a free-standing (101) film of 8 cation layers cut from polar orthorhombic (Pca21) Hf0.5Zr0.5O2 (polar axis c, Hf and Zr in alternate planes, with 1 × (O replaced by 2 Cl) on each face per 37 Å² cell) was studied in r2SCAN+rVV10 (remark: not checked against measurements; includes the effect of the field from its faces' net charge; it may have no barrier to the lower form; only metastable), where its excess energy per surface area (mean of both faces, relative to the crystal and free HCl and H2O at 0 K) equals 0.961 J/m², its energy relative to the bulk monoclinic (P21/c) phase and free HCl and H2O at 0 K equals 314.7 meV per cation and its energy above the lowest structure found for this film equals 58 meV per cation.
Within HSE06 on r2SCAN+rVV10 geometries, a slab model of the tetragonal HfO2 (001) surface (P42/nmc, free-standing, 6 cation layers) (indexed on a 3.6 × 3.6 × 5.2 Å cell, with 2 H2O taken up on each face per 25 Å² cell) (remark: not checked against measurements; the film left that phase as it relaxed, and what it became depends on the search) is found to have an excess energy per surface area (mean of both faces, relative to the crystal and free H2O at 0 K) of -0.452 J/m² and an energy relative to the bulk monoclinic (P21/c) phase and free H2O at 0 K of 35.2 meV per cation.